DFT results

Within r²SCAN, Ta₃WAs₄ in Cc, No. 9 is found to have an E_f of -0.44 eV/atom. Within r²SCAN, VF3Cl in Pm-3m is found to have a cell length a of 3.949 Å, a mass per unit volume of 3.866 g/cc and a nearest-neighbor distance averaged over all atoms of 2.138 Å. Sr₆In₂O in Fm3̄m, No. 225 (+0.5% uniaxial strain along [111]) was studied in HSE12s, where its volume equals 34.4 Å³/atom. Within PET-OMAD-S (machine-learned potential), Ag2Ta2Se5S in Cm (+2% uniaxial strain along [010], other dimensions held) is found to have an elastic strain energy of 3.386 meV atom⁻¹ and a uniaxial stress (+ tensile, − compressive) of 2.605 GPa. Within GGA-PBEsol, PtPdSi₂ in Pmc2₁, No. 26 is found to have a volume of 14.7 Å³/atom. Within r²SCAN, dicobalt carbide (Co₂C) in Pnnm, No. 58 (remark: doubtful: the average over energy may be far from the value at the Fermi level itself, and can even change the other way) is found to have a density of states N(E) averaged over approximately EF ± 0.2 eV of 0.892 states/eV per atom. ScBi3Ru2O9 in C2/m (at 20 GPa) was studied in HSE, where its volume equals 11.7 Å³/atom. Cs₂NaIrCl₆ in Fm3̄m, No. 225 (on the lattice of Cs2AgIrCl6) was studied in r²SCAN, where its theoretical minimum direct band gap equals 1.915 eV. La4PtO8 in Cmmm was studied in GGA-PBEsol, where its theoretical minimum direct band gap equals 2.038 eV. Within HSE, Al₇As₃P₄ in R3m, No. 160 (remark: doubtful: it includes the strain energy of another functional's geometry) is found to have an E_f of -0.68 eV/atom. Ag₂HgSnSTe₃ in Cm, No. 8 (+1.6% biaxial strain in the (010) plane) was studied in HSE, where its theoretical minimum direct band gap equals 0.510 eV. PdCuSbSeS in Cmc2₁, No. 36 was studied in BEEF-vdW, where its E_f equals -0.30 eV/atom.